Simulation summary

[DFT-r2SCAN] amorphous InGaZnO4 (cooled at 3 K/ps), Ga atom (bonded to 4 O; 3.28 Å from the defect) at interstitial H (charge +1; as a hydroxyl; nearest metals Zn at 2.3 Å, Ga at 2.4 Å, In at 2.5 Å, In at 2.8 Å and Zn at 3.0 Å) (remark: such values missed their lab check; a learned potential made the glass; includes a lasting rearrangement of the glass): quadrupole coupling C_Q of ⁷¹Ga = -14.0 MHz, field-gradient asymmetry η = 0.86